Computed values

We ran r2SCAN on the Ti₄Ge₃Sb₅(100) surface in P4̄2m and found that its work function Φ is 4.53 eV.
When the RuSrSi₂(010) surface in Cmcm is calculated with r2SCAN, the work function Φ is 4.65 eV.
We ran r2SCAN on the VScGe(001) surface in P4/nmm and found that its work function Φ is 2.63 eV.
When the GaNi₃Mn₂(421̄) surface in C2/m is calculated with r2SCAN, the work function Φ is 4.56 eV.